Calculated properties

We ran PBEsol on HSE06 geometries on the complex formed by C substituting for O and Al substituting for Zr (CO–AlZr) in monoclinic O2Zr (charge 0, spin 1/2, on the O site with 3 Zr at a mean 2.09 Å, about C1 symmetry, nucleus: Zr with 7 O at 2.06 to 2.29 Å and 1 C at 2.78 Å, 2.78 Å from the atom with the most spin) (remark: this charge is never the stable one; the isotropic part lacks core polarization) and found that its ⁹¹Zr anisotropic hyperfine coupling constant b (A∥ = a + 2b) is -2.87 MHz. We ran PBEsol on HSE06 geometries on the complex formed by Y substituting for Hf and Al substituting for Zr (YHf–AlZr) in HfO4Zr (No. 7) (polar orthorhombic phase, Hf and Zr in alternate (001) planes, charge -1, spin 1/2, about C1 symmetry, nucleus: Zr with 7 O at 2.03 to 2.31 Å, 4.67 Å from the atom with the most spin) (remark: this charge is never the stable one; the isotropic part lacks core polarization) and found that its ⁹¹Zr anisotropic hyperfine coupling constant b (A∥ = a + 2b) is -1.17 MHz.